First-principles data

unmodified ruthenium (0001), ordered monolayer of the sulfonic acid C6H6O3S (R-SO3H → RSO3* + ½ H2, R = phenyl), molecules packed at 3.17 per nm², 1 to a cell / rev-vdW-DF2 (remark: this kind of calculation missed its lab check) / adlayer thickness from the outermost atom of the uncoated surface to that of the adsorbates, disregarding hydrogen: 7.1 Å
bare Co(0001), ordered monolayer of the alkyne C20H38 (R-C≡CH → RCC* + ½ H2, R = octadecyl), 5.44 molecules per nm², 2 per cell / rev-vdW-DF2 (remark: this kind of calculation missed its lab check) / adlayer thickness from the outermost atom of the uncoated surface to that of the adsorbates, disregarding hydrogen: 23.5 Å
bare rutile SnO2(110), ordered monolayer of the phosphonic acid C6H2F5O3P (R-PO(OH)2 → RPO3H* + H*, R = pentafluorophenyl, H* on a surface anion), 2.33 molecules per nm², 1 per cell / rev-vdW-DF2 (remark: this kind of calculation missed its lab check; sensitive to the slab's thickness; protons moved, so the layer isn't quite the equation's product) / adlayer thickness from the outermost atom of the uncoated surface to that of the adsorbates, disregarding hydrogen: 6.0 Å
β-Mo2N, clean (001) surface, ordered monolayer of the carboxylic acid C7H6O2 (R-COOH → RCOO* + ½ H2, R = phenyl), molecules packed at 3.69 per nm², 2 to a cell / rev-vdW-DF2 (remark: this kind of calculation missed its lab check; r2SCAN+rVV10's magnetism here may be an artefact) / adlayer thickness from the outermost atom of the uncoated surface to that of the adsorbates, disregarding hydrogen: 6.6 Å
clean MgO(100) surface, ordered monolayer of the amine C10H6F17N (R-NH2 → RNH2*, R = 1H,1H,2H,2H-perfluorodecyl), molecules packed at 3.25 per nm², 2 to a cell / rev-vdW-DF2 (remark: this kind of calculation missed its lab check) / adlayer thickness from the outermost atom of the uncoated surface to that of the adsorbates, disregarding hydrogen: 13.9 Å
unmodified titanium (0001), ordered monolayer of the amine C6H7N (R-NH2 → RNH2*, R = phenyl), molecules packed at 4.49 per nm², 2 to a cell / rev-vdW-DF2 (remark: this kind of calculation missed its lab check; r2SCAN+rVV10's magnetism here may be an artefact; not every molecule is bonded to the surface; a ring has leant over, and binds through its carbons; without spin, though the layer may be magnetic) / adlayer thickness from the outermost atom of the uncoated surface to that of the adsorbates, disregarding hydrogen: 4.4 Å
clean monoclinic HfO2(001), ordered monolayer of the carboxylic acid C13H10O2 (R-COOH → RCOO* + H*, R = biphenyl-4-yl, H* on a surface anion), molecules packed at 2.53 per nm², 2 to a cell / rev-vdW-DF2 (remark: this kind of calculation missed its lab check; includes a rearrangement of the surface) / adlayer thickness from the outermost atom of the uncoated surface to that of the adsorbates, disregarding hydrogen: 7.6 Å
unmodified tantalum (110), ordered monolayer of the carboxylic acid C12H22O2 (R-COOH → RCOO* + ½ H2, R = undec-10-enyl), molecules packed at 3.72 per nm², 2 to a cell / rev-vdW-DF2 (remark: this kind of calculation missed its lab check; a carboxylate has bent over, and binds through its carbon too) / adlayer thickness from the outermost atom of the uncoated surface to that of the adsorbates, disregarding hydrogen: 11.2 Å
clean GaN(10-10) surface, ordered monolayer of the phosphonic acid C10H6F17O3P (R-PO(OH)2 → RPO3H* + H*, R = 1H,1H,2H,2H-perfluorodecyl, H* on a surface anion), molecules packed at 2.43 per nm², 2 to a cell / rev-vdW-DF2 (remark: this kind of calculation missed its lab check; protons moved, so the layer isn't quite the equation's product) / adlayer thickness from the outermost atom of the uncoated surface to that of the adsorbates, disregarding hydrogen: 11.1 Å
unmodified tungsten (110), ordered monolayer of the carboxylic acid C13H23F3O2 (R-COOH → RCOO* + ½ H2, R = 12,12,12-trifluorododecyl), molecules packed at 3.54 per nm², 1 to a cell / rev-vdW-DF2 (remark: this kind of calculation missed its lab check; a carboxylate has bent over, and binds through its carbon too) / adlayer thickness from the outermost atom of the uncoated surface to that of the adsorbates, disregarding hydrogen: 12.9 Å
Ge(111), with one H on each top Ge atom, ordered monolayer of the alkyne C12H5F17 (Ge-H* + R-C≡CH → Ge-CH=CHR*, R = 1H,1H,2H,2H-perfluorodecyl), 3.61 molecules per nm², 2 per cell / rev-vdW-DF2 (remark: this kind of calculation missed its lab check) / adlayer thickness from the outermost atom of the uncoated surface to that of the adsorbates, disregarding hydrogen: 15.0 Å
unmodified gold (111), ordered monolayer of the sulfonic acid C18H38O3S (R-SO3H → RSO3* + ½ H2, R = octadecyl), molecules packed at 3.43 per nm², 1 to a cell / rev-vdW-DF2 (remark: this kind of calculation missed its lab check; without the herringbone reconstruction) / adlayer thickness from the outermost atom of the uncoated surface to that of the adsorbates, disregarding hydrogen: 17.5 Å
unmodified silver (111), ordered monolayer of the thiol C11H25NS (R-SH → RS* + ½ H2, R = 11-aminoundecyl), molecules packed at 4.63 per nm², 1 to a cell / rev-vdW-DF2 (remark: this kind of calculation missed its lab check; without the metal adatoms that real thiolates bind) / adlayer thickness from the outermost atom of the uncoated surface to that of the adsorbates, disregarding hydrogen: 14.3 Å
unmodified rhodium (111), ordered monolayer of the phosphonic acid C11H26NO3P (R-PO(OH)2 → RPO3H* + ½ H2, R = 11-aminoundecyl), molecules packed at 4.6 per nm², 2 to a cell / rev-vdW-DF2 (remark: this kind of calculation missed its lab check) / adlayer thickness from the outermost atom of the uncoated surface to that of the adsorbates, disregarding hydrogen: 15.8 Å
uncoated θ-TaN(0001) whose outermost layer is Ta, ordered monolayer of the carboxylic acid C9H18O2 (R-COOH → RCOO* + ½ H2, R = octyl), molecules packed at 5.38 per nm², 2 to a cell / rev-vdW-DF2 (remark: this kind of calculation missed its lab check; a carboxylate has bent over, and binds through its carbon too) / adlayer thickness from the outermost atom of the uncoated surface to that of the adsorbates, disregarding hydrogen: 11.2 Å
clean AlN(10-10) surface, ordered monolayer of C6H6O (R-OH → RO* + H*, R = phenyl, H* on a surface anion), molecules packed at 3.24 per nm², 1 to a cell / rev-vdW-DF2 (remark: this kind of calculation missed its lab check) / adlayer thickness from the outermost atom of the uncoated surface to that of the adsorbates, disregarding hydrogen: 3.9 Å
β-Ga2O3, clean (010) surface, ordered monolayer of the thiol C18H38S (R-SH → RS* + H*, R = octadecyl, H* on a surface anion), molecules packed at 1.46 per nm², 1 to a cell / rev-vdW-DF2 (remark: this kind of calculation missed its lab check; includes a rearrangement of the surface) / adlayer thickness from the outermost atom of the uncoated surface to that of the adsorbates, disregarding hydrogen: 7.5 Å
clean monoclinic ZrO2(-111), ordered monolayer of the thiol C11H22S (R-SH → RS* + H*, R = undec-10-enyl, H* on a surface anion), molecules packed at 4.51 per nm², 2 to a cell / rev-vdW-DF2 (remark: this kind of calculation missed its lab check; protons moved, so the layer isn't quite the equation's product) / adlayer thickness from the outermost atom of the uncoated surface to that of the adsorbates, disregarding hydrogen: 11.7 Å
clean TiC(100) surface, ordered monolayer of the phosphonic acid C12H27O3P (R-PO(OH)2 → RPO3H* + ½ H2, R = dodecyl), molecules packed at 3.06 per nm², 2 to a cell / rev-vdW-DF2 (remark: this kind of calculation missed its lab check) / adlayer thickness from the outermost atom of the uncoated surface to that of the adsorbates, disregarding hydrogen: 11.3 Å
bare tetragonal SrTiO3(001), TiO2-ended, ordered monolayer of the alcohol C18H38O (R-OH → RO* + H*, R = octadecyl, H* on a surface anion), molecules packed at 3.3 per nm², 1 to a cell / rev-vdW-DF2 (remark: this kind of calculation missed its lab check) / adlayer thickness from the outermost atom of the uncoated surface to that of the adsorbates, disregarding hydrogen: 15.1 Å
adsorbate-free rutile-type TiO2(110), ordered monolayer of the carboxylic acid C12H24O2 (R-COOH → RCOO* + H*, R = undecyl, H* on a surface anion), molecules packed at 2.61 per nm², 1 to a cell / rev-vdW-DF2 (remark: this kind of calculation missed its lab check; sensitive to the slab's thickness) / adlayer thickness from the outermost atom of the uncoated surface to that of the adsorbates, disregarding hydrogen: 8.1 Å
bare Ni(111), ordered monolayer of the amine C18H39N (R-NH2 → RNH2*, R = octadecyl), 3.85 molecules per nm², 1 per cell / rev-vdW-DF2 (remark: this kind of calculation missed its lab check) / adlayer thickness from the outermost atom of the uncoated surface to that of the adsorbates, disregarding hydrogen: 17.5 Å
unmodified palladium (111), ordered monolayer of the carboxylic acid C7H6O2 (R-COOH → RCOO* + ½ H2, R = phenyl), molecules packed at 4.36 per nm², 2 to a cell / rev-vdW-DF2 (remark: this kind of calculation missed its lab check; r2SCAN+rVV10's magnetism here may be an artefact) / adlayer thickness from the outermost atom of the uncoated surface to that of the adsorbates, disregarding hydrogen: 6.9 Å
clean monoclinic WO3(001), ordered monolayer of the carboxylic acid C12H22O2 (R-COOH → RCOO* + H*, R = undec-10-enyl, H* on a surface anion), molecules packed at 1.84 per nm², 1 to a cell / rev-vdW-DF2 (remark: this kind of calculation missed its lab check; protons moved, so the layer isn't quite the equation's product) / adlayer thickness from the outermost atom of the uncoated surface to that of the adsorbates, disregarding hydrogen: 5.7 Å
unmodified platinum (111), ordered monolayer of the sulfonic acid C18H38O3S (R-SO3H → RSO3* + ½ H2, R = octadecyl), molecules packed at 3.75 per nm², 1 to a cell / rev-vdW-DF2 (remark: this kind of calculation missed its lab check) / adlayer thickness from the outermost atom of the uncoated surface to that of the adsorbates, disregarding hydrogen: 18.7 Å
adsorbate-free wurtzite-structure ZnO(10-10), ordered monolayer of the amine C10H6F17N (R-NH2 → RNH2*, R = 1H,1H,2H,2H-perfluorodecyl), molecules packed at 2.98 per nm², 1 to a cell / rev-vdW-DF2 (remark: this kind of calculation missed its lab check) / adlayer thickness from the outermost atom of the uncoated surface to that of the adsorbates, disregarding hydrogen: 11.8 Å
unmodified aluminum (111), ordered monolayer of the phosphonic acid C2H7O3P (R-PO(OH)2 → RPO3H* + ½ H2, R = ethyl), molecules packed at 4.84 per nm², 1 to a cell / rev-vdW-DF2 (remark: this kind of calculation missed its lab check) / adlayer thickness from the outermost atom of the uncoated surface to that of the adsorbates, disregarding hydrogen: 5.3 Å
clean RuAl(110) surface, ordered monolayer of the alkyne C20H38 (R-C≡CH → RCC* + ½ H2, R = octadecyl), molecules packed at 3.19 per nm², 2 to a cell / rev-vdW-DF2 (remark: this kind of calculation missed its lab check; r2SCAN+rVV10's magnetism here may be an artefact) / adlayer thickness from the outermost atom of the uncoated surface to that of the adsorbates, disregarding hydrogen: 14.3 Å